Simulation summary

[RPBE] coherently strained Ir on Zn(0001) (remark: the same calculation in r2SCAN+rVV10 missed its lab check on wetting): energy per atom to add monolayer 1 from the unstrained bulk metal (negative if it wets) = 0.55 eV, energy per atom to add monolayer 2 from the unstrained bulk metal = 0.29 eV, energy per atom to add monolayer 3 from the unstrained bulk metal = 0.01 eV, change in surface energy from the first monolayer, against the bulk metal = 1.42 J/m², binding energy per atom of the first monolayer against free atoms (positive if bound) = 5.98 eV, energy per atom to bury the first monolayer under the substrate's top layer = -0.58 eV
[r²SCAN+rVV10] coherently strained Ru on Pd(100) (remark: this method missed its lab check on wetting; the slab's magnetism may be an artefact): energy per atom to add monolayer 1 from the unstrained bulk metal (negative if it wets) = 1.08 eV, energy per atom to add monolayer 2 from the unstrained bulk metal = -0.13 eV, energy per atom to add monolayer 3 from the unstrained bulk metal = 0.37 eV, change in surface energy from the first monolayer, against the bulk metal = 2.29 J/m², binding energy per atom of the first monolayer against free atoms (positive if bound) = 5.59 eV